First-principles data

crystal & system & functional & remark & result \\
\hline
low-density amorphous structure of InGaZnO4 at 5.53 grams per cubic centimetre & O atom (of a hydroxyl; neighbours Zn at 2.09 Å (which has 4 O), Ga at 2.11 Å (5 O), In at 2.15 Å (5 O); H at 0.993 Å; 0.99 Å from the defect) at interstitial H (charge +1; as a hydroxyl; nearest metals Zn at 2.5 Å, In at 2.6 Å, Zn at 2.6 Å, Ga at 2.7 Å and Zn at 2.9 Å) & LAK on r²SCAN geometries & such values missed their lab check; a learned potential made the glass; the structure isn't a minimum in HSE06; includes a lasting rearrangement of the glass; the sign means little, as η is near 1 & ¹⁷O quadrupolar coupling constant C_Q 4.55 MHz; quadrupolar asymmetry parameter η_Q 0.92 \\
α-cristobalite SiO2(101) with 4.9 single silanols per nm² & reaction O-Hf(NEtMe)3* + tBuOH → O-Hf(NEtMe)2(OtBu)* + HNEtMe (co-reactant's ligand exchange; following O-H* + Hf(NEtMe)4 → O-Hf(NEtMe)3* + HNEtMe; the grafted Hf is bonded to one O and one OH of the surface), 1.63 nm² cell & ωB97M-V//r²SCAN+rVV10 & not checked against measurements & E_ads of the unreacted molecule (negative = bound) -0.91 eV; ΔE_rxn from the separated reactants to the separated products -0.51 eV; E(separated products, best site found) − E(separated reactants) -0.86 eV; reaction energy from separated reactants to adsorbed products, before desorption -1.36 eV; energy cost of desorbing the gaseous product from the surface 0.85 eV \\